First-principles data

formula  space group  functional  shear modulus G [GPa]  E [GPa]
PbSnSb2Te2  P3m1  r²SCAN+rVV10  23  56
Mn3ScO6  Ibca, No. 73  DFT-r2SCAN  74  195
Rb2SnTe4  Pnma, No. 62  DFT-r2SCAN  9  21
YRhN2  R-3m, No. 166  DFT-r2SCAN  155  381